Computed values

When the tetragonal Co5Pt4Ni4 (110) surface (I4/m) (film thickness 13.0 Å) is calculated with DFT (PBEsol), the surface energy σ is 2.70 J/m².
We ran vdW-DF-C09 on a neutral vacant Te site (site 2 of 4) in monoclinic HfZr2VTe8 (P2/m) (relative to the pure elements, supercell of 24 atoms) (remark: doubtful: it includes the strain energy of another functional's geometry) and found that its E_form is 3.20 eV.
When the monoclinic BaCoTaO5 (010) surface (C2/c) (film thickness 9.5 Å) is calculated with MACE-MPA-0 (machine-learned potential), the surface energy σ is 1.43 J/m².
When In-site Ga in trigonal Mg3Pd4In2 (P-3m1) (substitution level 1/8) is calculated with DFT (PBEsol), the energy of substitution is -0.14 eV.
We ran r²SCAN0 on orthorhombic Ca5Mg3C16 (Fmmm) and found that its computed band gap is 4.21 eV.
When monoclinic InGaNAs (Cm) is calculated with HSEsol, the near-Fermi-level density of states (DOS, window half-width ≈ 0.4 eV) is 0.079 states/eV per atom.
When the (10-10) surface of La2CrAl3 (P63/mmc) (4.9 Å film) is calculated with MACE-MPA-0 (machine-learned potential), the surface energy σ is 0.81 J/m².
When a neutral Pd-on-Ir antisite in IrPd2Zn5 (I4/mmm) (32-atom cell) is calculated with DFT (r2SCAN), the mean outward relaxation of the nearest neighbours around the defect is 0.028 angstrom and the largest host-atom relaxation distance is 0.038 angstrom.
We ran LAK on Hf2Zr3Al (Amm2) and found that its computed band gap is 0.00 eV.
We ran r²SCAN+SOC on neutral antisite Sb on the As sublattice (site 1 of 2) in monoclinic In4Al4As3Sb5 (Cm) (relative to the pure elements, supercell of 32 atoms) (remark: doubtful: it includes the strain energy of another functional's geometry) and found that its E_form is 0.51 eV.
We ran DFT (r2SCAN) on neutral antisite Ge on the Si sublattice (next to 4 Sn) in monoclinic ordered Sn0.5Ge0.1Si0.4 (Cm) (cell size N_atoms = 30) and found that its mean outward relaxation of the nearest neighbours around the defect is 0.033 angstrom and its largest host-atom relaxation distance is 0.038 angstrom.
We ran hybrid DFT (HSE06) on the hexagonal Zr4SnPN2 (11-20) surface (P-6m2) (film thickness 5.0 Å) and found that its computed band gap is 0.00 eV.
When rhombohedral Mn3PtS8 (R-3m) is calculated with DFT (LDA), the maximum atom-resolved spin moment is 2.946 μ_B.
When the (100) surface of Ti2RhSi2 (P4/mbm) (9.1 Å film) is calculated with optB86b-vdW (remark: doubtful: it includes the strain energy of another functional's geometry), the surface energy σ is 2.48 J/m².
When Mg-site Zn (site 1 of 2) in tetragonal CaMg6Y (P4/mmm) (substitution level 1/24) is calculated with MS0 (remark: doubtful: it includes the strain energy of another functional's geometry), the energy of substitution is -0.07 eV.
When Ta substituting for Zr (next to 6 Hf and 6 Zr) in HfZr2 (P-62m) (1 in 24) is calculated with DFT (r2SCAN), the near-Fermi-level density of states (DOS, window half-width ≈ 0.4 eV) is 1.005 states/eV per atom.
We ran hybrid DFT (HSE06) on SrScCuTe3 (Cmcm) and found that its a is 4.264 angstrom, its cell length b is 14.37 angstrom, its cell parameter along the c axis is 10.94 angstrom, its mass per unit volume is 5.739 g cm⁻³, its avg. NN distance rNN is 2.801 angstrom and its average distance between Cu and its 4 nearest neighbours is 2.628 angstrom.
When the rhombohedral BaCoF6 (11-20) surface (R-3m) (film thickness 7.3 Å) is calculated with DFT (PBEsol), the magnetic moment per atom is 0.12 Bohr magnetons per atom.
When the tetragonal CaNi2Cu4 (101) surface (I4/mmm) (film thickness 3.8 Å) is calculated with hybrid DFT (HSE06), the computed band gap is 0.00 eV.
We ran DFT (r2SCAN) on the orthorhombic PdZn5 (110) surface (Amm2) (film thickness 7.0 Å) and found that its computed band gap is 0.00 eV.
When V5InB2 (Immm) is calculated with vdW-DF2, the computed band gap is 0.00 eV.
We ran DFT (PBEsol) on neutral H in an interstitial position in triclinic MnCr2Se4 (P-1) (cell size N_atoms = 28) and found that its total spin moment ms of the cell is 1 μ_B and its maximum atom-resolved spin moment is 3.874 μ_B.
We ran DFT (LDA) on a neutral vacant S site (site 2 of 2) in monoclinic Pb7S3Se4 (C2/m) (cell size N_atoms = 42) and found that its computed E_LUMO − E_HOMO is 0.168 eV.
We ran hybrid DFT (HSE06) on the orthorhombic TaAlB (001) surface (Cmcm) (film thickness 6.2 Å) and found that its E_vac − EF is 4.23 eV.
We ran DFT (r2SCAN) on tetragonal Ta2TiO6 (P42/mnm) and found that its near-Fermi-level density of states (DOS, window half-width ≈ 0.4 eV) is 0.396 states/eV per atom, its spin polarisation near the Fermi level is 44.03 % and its maximum atom-resolved spin moment is 0.942 μ_B.
When a neutral vacant In site (site 4 of 5) in orthorhombic In5PAsSb3 (Imm2) (relative to the pure elements, supercell of 30 atoms) is calculated with PET-MAD-S 1.6 (machine-learned potential), the E_form is 3.13 eV.
We ran DFT (PBEsol) on Mo substituting for Ta (site 2 of 2) in LuScTa2O8 (P2) (1 in 4) and found that its energy of substitution is 3.86 eV.
We ran HSEsol+SOC on the monoclinic ZnSb2 (001) surface (P21/c) (film thickness 8.6 Å) and found that its conduction band minimum below the vacuum level is 3.73 eV.
We ran DFT (r2SCAN) on Se-site S in monoclinic Y4AsP2Se (P2/m) (substitution level 1/4) and found that its a is 6.999 angstrom, its cell length b is 4.042 angstrom, its cell parameter along the c axis is 7.018 angstrom, its average distance from the dopant site to its 6 nearest neighbors is 2.882 angstrom and its relative variation of the volume per atom is -0.671 %.
We ran DFT (PBEsol) on a neutral Nb vacancy (site 3 of 3) in Nb5Ru3 (P4/mmm) (32-atom cell) and found that its near-Fermi-level density of states (DOS, window half-width ≈ 0.4 eV) is 1.021 states/eV per atom.
We ran hybrid DFT (HSE06) on BaCaSn2O6 (Pmn21) and found that its a is 8.063 angstrom, its cell length b is 5.775 angstrom and its cell parameter along the c axis is 5.705 angstrom.
When As substituting for Ge (4-fold site) in La2Au4GaGe3 (C222) (1 in 9) is calculated with hybrid DFT (HSE06), the energy of substitution is 0.02 eV.